| Formula | Space group | Case | Theory | Density of states N(E) averaged over approximately EF ± 0.2 eV [states/eV per atom] | Average Fermi velocity [10⁵ m/s] |
|---|---|---|---|---|---|
| ZrHf2Mo | No. 123 | lattice parameters set to ZrTi2Mo values | vdW-DF3-opt1 | 1.326 | 4.251 |